Calculated properties

At the HSE06 level, a nanosheet of CoITe in Pmmn (1 layer) shows a N(E) within ~0.2 eV of E_F of 0.232 states/eV per atom.

According to HSE06, the (110) surface plane of CoHfScZn in P4mm (6.7 Å film) has a N(E) within ~0.2 eV of E_F of 0.323 states/eV per atom and a max. atomic spin moment m_s of 1.766 Bohr magnetons.

According to r2SCAN+rVV10, Sc4ZrRu5 in P4/mmm has a N(E) within ~0.2 eV of E_F of 0.662 states/eV per atom.

At the HSEsol level, the (10-10) surface plane of Cr₃Ge₂V₃ in R32 (7.5 Å film) shows a N(E) within ~0.2 eV of E_F of 0.446 states/eV per atom.

According to BEEF-vdW, the (111) surface plane of Ir₃Mn in Pm-3m (6.5 Å film) has a N(E) within ~0.2 eV of E_F of 1.364 states/eV per atom, a spin polarization near the Fermi level of 15.85 % and a max. atomic spin moment m_s of 3.561 Bohr magnetons.

At the LDA level, Cr₄Mo₃ in I4/mmm shows a N(E) within ~0.2 eV of E_F of 0.779 states/eV per atom.

At the r2SCAN+SOC level, the (100) surface plane of Pd₂Sc₂Sn in P4/mbm (7.5 Å film) shows a N(E) within ~0.2 eV of E_F of 0.508 states/eV per atom.

At the PBEsol level, a (100) film of Sr2CoPtO6 (about 8 Å thick, with Se for the outermost O) shows a N(E) within ~0.2 eV of E_F of 0.615 states/eV per atom, a spin polarization near the Fermi level of -16.58 % and a max. atomic spin moment m_s of 2.293 Bohr magnetons.

At the r2SCAN level, the (10-10) surface plane of Ni₂Pd in P-3m1 (9.0 Å film) shows a N(E) within ~0.2 eV of E_F of 0.913 states/eV per atom, a spin polarization near the Fermi level of -64.06 % and a max. atomic spin moment m_s of 1.124 Bohr magnetons.

According to r2SCAN, the (10-10) surface plane of BaCa₆ in R-3 (4.7 Å film) has a N(E) within ~0.2 eV of E_F of 1.688 states/eV per atom.

At the r2SCAN+D3(BJ)-ATM level, the (100) surface plane of Sc₇Y₃ in C2/m (8.3 Å film) shows a N(E) within ~0.2 eV of E_F of 2.009 states/eV per atom.

According to LDA (VWN), the (001) surface plane of C₃Hf₂Nb in I4/mmm (20.4 Å film) has a N(E) within ~0.2 eV of E_F of 0.238 states/eV per atom.

At the HSE06 level, a (001)-oriented film of Cu₄NiPt₄ (about 7 Å thick (on the ordered crystal's own axes), with Au for the outermost Cu) (remark: doubtful) shows a N(E) within ~0.2 eV of E_F of 0.607 states/eV per atom.

According to SOGGA, the (001) surface plane of IrSiSr in P2₁3 (6.4 Å film) has a N(E) within ~0.2 eV of E_F of 0.453 states/eV per atom.

At the r2SCAN level, a (100)-oriented film of Ag₂GaY₈ (about 8 Å thick (on the ordered crystal's own axes), with Cd for the outermost Ag) shows a N(E) within ~0.2 eV of E_F of 1.235 states/eV per atom.

According to r2SCAN, the (11-20) surface plane of Au₃Pt in R-3m (4.3 Å film) (remark: doubtful) has a N(E) within ~0.2 eV of E_F of 0.709 states/eV per atom.

At the r2SCAN level, Co₂Cu₂Ni in R-3m shows a N(E) within ~0.2 eV of E_F of 0.751 states/eV per atom, a spin polarization near the Fermi level of -62.63 % and a max. atomic spin moment m_s of 1.922 Bohr magnetons.

At the PBEsol level, the (100) surface plane of NbPd₈ in I4/mmm (4.1 Å film) shows a N(E) within ~0.2 eV of E_F of 1.377 states/eV per atom.

According to LDA, the (101) surface of Co2TlSe2 in I4/mmm (7.3 Å film) has a N(E) within ~0.2 eV of E_F of 0.640 states/eV per atom and a max. atomic spin moment m_s of 0.001 Bohr magnetons.

At the r2SCAN+SOC level, B₄BaPt₄ in I4/m shows a N(E) within ~0.2 eV of E_F of 0.201 states/eV per atom.

At the HSE06 level, a (110)-oriented film of AlCo₂Ga (about 8 Å thick) shows a N(E) within ~0.2 eV of E_F of 0.323 states/eV per atom.

At the BEEF-vdW level, the (110) surface plane of Cu₂GaMn in Fm-3m (8.3 Å film) shows a N(E) within ~0.2 eV of E_F of 0.450 states/eV per atom and a max. atomic spin moment m_s of 3.916 Bohr magnetons.

At the vdW-DF level, the (110) surface plane of La₈Zn in I4/mmm (7.5 Å film) shows a N(E) within ~0.2 eV of E_F of 1.500 states/eV per atom.

According to r2SCAN, the (001) surface of CaNiSi2 in Cmcm (7.8 Å film) has a N(E) within ~0.2 eV of E_F of 0.478 states/eV per atom.